PBEsol on HSE06 geometries run on HfO2 [No. 29], complex of a Ti atom occupying a Hf lattice site and a Si atom occupying a Hf lattice site, charge -3, spin 3/2, about C1 symmetry, nucleus: Hf with 7 O at 2.09 to 2.19 Å, 3.91 Å from the atom with the most spin (remark: a state with opposed spins is lower; the ground state is unsure; the electron may be partly the host's own) finished: local spin population from Voronoi analysis = 0.014 electrons
DD-PBE0 on HSE06 geometries run on 3C-SiC, Sc atom occupying a Si lattice site, 3C polytype, charge 0, spin 1/2, about C3v symmetry, nucleus: Sc with 4 C at 2.10 to 2.17 Å, part of the defect, 2.17 Å from the atom with the most spin finished: local spin population from Voronoi analysis = 0.109 electrons